r²SCAN predicts that GaNiSm in Pnma, orthorhombic has a formation energy per atom of -0.62 eV atom⁻¹.
r2SCAN+rVV10 predicts that Ba2NpTiS6 in Fm-3m has a formation energy per atom of -2.00 eV atom⁻¹.
r²SCAN gives AlAu₃Pd₁₂ in P4/mmm, tetragonal a formation energy per atom of -0.20 eV atom⁻¹.
r2SCAN+rVV10 predicts that GdP₂S₈Tl₃ in P2₁, monoclinic has a formation energy per atom of -0.84 eV atom⁻¹.
r²SCAN predicts that Ti2V3Fe in R-3m has a formation energy per atom of -0.07 eV atom⁻¹.
r²SCAN gives Fe5Co3 in Imm2 a formation energy per atom of -0.15 eV atom⁻¹.
r2SCAN+rVV10 predicts that K₂PuSe₃ in C2/m, monoclinic has a formation energy per atom of -1.61 eV atom⁻¹.
r2SCAN+rVV10 predicts that As₂F₁₂Pb in P4̄m2, tetragonal has a formation energy per atom of -2.39 eV atom⁻¹.
r²SCAN gives AcIrF7 in P21 a formation energy per atom of -2.94 eV atom⁻¹.
r2SCAN+rVV10 predicts that C₈H₁₀Cl₂O₄Pb₂ in P2₁/c, monoclinic has a formation energy per atom of -0.62 eV atom⁻¹.
r²SCAN gives Ge₂MnPt₉ in P4/mmm, tetragonal a formation energy per atom of -0.33 eV atom⁻¹.
r2SCAN+rVV10 predicts that Br₆ClKTc in P1, triclinic has a formation energy per atom of -0.76 eV atom⁻¹.
r2SCAN+U+rVV10 gives RbSrCrCl6 in P-31c a formation energy per atom of -2.04 eV atom⁻¹.
r2SCAN+rVV10 gives HfTiS4 in P2/m a formation energy per atom of -1.64 eV atom⁻¹.
r²SCAN gives GaNb₅Si₂ in I4/mcm, tetragonal a formation energy per atom of -0.66 eV atom⁻¹.
r²SCAN gives C₃Ga₃Mo₄V₂ in C2/c, monoclinic a formation energy per atom of -0.28 eV atom⁻¹.